DFT results

Q: What does r2SCAN give for Ti₃Pd₅ in P4/mmm?
A: The computed VBM–CBM gap is 0.00 eV.

Task: estimate the r2SCANh result for LiMgTiNbO6 in R3.
Answer: computed VBM–CBM gap 5.18 eV

Q: What does r2SCAN give for scandium selenite (Sc₂(SeO₃)₃) in P6₃/m?
A: The computed VBM–CBM gap is 4.48 eV.

Task: estimate the HSE06 result for Hg₄ZnAs₂Br₄ in I-4.
Answer: computed VBM–CBM gap 2.56 eV

Q: What does HSE06 give for Sm₃O₄F in R-3m (remark: 4f levels left out)?
A: The computed VBM–CBM gap is 5.57 eV.

Task: estimate the HSE06 result for Ho4In2O9 in Cmc21 (remark: 4f levels left out).
Answer: computed VBM–CBM gap 3.86 eV

Q: What does HSE06 give for TiO(NO3)2 in P21/m?
A: The computed VBM–CBM gap is 4.17 eV.

Q: What does HSE06 give for OsIr₂ZnGa₂Ge₂ in Pnn2?
A: The computed VBM–CBM gap is 0.35 eV.